DFT results

CeIrSi3 in #107 | r2SCAN meta-GGA | highest spin moment in any atom-centred sphere: 0.82 Bohr magnetons
Ta3VRu4 in Pmmm | r2SCAN meta-GGA | highest spin moment in any atom-centred sphere: 1.75 Bohr magnetons
ZrFeGe3 in #57 | r2SCAN meta-GGA | highest spin moment in any atom-centred sphere: 2.41 Bohr magnetons | energy of the lowest competing magnetic order relative to the lowest altermagnetic order: -129 meV per magnetic atom
HfFeRuAl in #216 | r2SCAN meta-GGA | highest spin moment in any atom-centred sphere: 1.83 Bohr magnetons
Cs2Pa2NpSe6 in #12 | r²SCAN+rVV10 | highest spin moment in any atom-centred sphere: 3.69 Bohr magnetons
AgMn2InTe4 in I-42m | r²SCAN+rVV10 | highest spin moment in any atom-centred sphere: 4.32 Bohr magnetons | average spin splitting in the highest 1 eV of occupied states: 0.028 eV | average spin splitting in the lowest 1 eV of unoccupied states: 0.010 eV | energy of the lowest competing magnetic order relative to the lowest altermagnetic order: 5.9 meV per magnetic atom
Ti8Al3 in #12 | r2SCAN meta-GGA | highest spin moment in any atom-centred sphere: 0.63 Bohr magnetons
K2FeS2F in #164 | r2SCAN meta-GGA | highest spin moment in any atom-centred sphere: 3.81 Bohr magnetons
Na2Cu2NpSe4 in C2/m | r2SCAN meta-GGA | highest spin moment in any atom-centred sphere: 3.12 Bohr magnetons
NaLiCoO3 in C2/c | r²SCAN+U | highest spin moment in any atom-centred sphere: 2.12 Bohr magnetons
PtVTe4 in #10 | r²SCAN+rVV10 | highest spin moment in any atom-centred sphere: 1.90 Bohr magnetons
GaV2O4 in #141 | r²SCAN+U | highest spin moment in any atom-centred sphere: 1.83 Bohr magnetons | average spin splitting in the highest 1 eV of occupied states: 0.093 eV | average spin splitting in the lowest 1 eV of unoccupied states: 0.28 eV | max. current spin polarization P_max: 76 % | energy of the lowest competing magnetic order relative to the lowest altermagnetic order: 43 meV per magnetic atom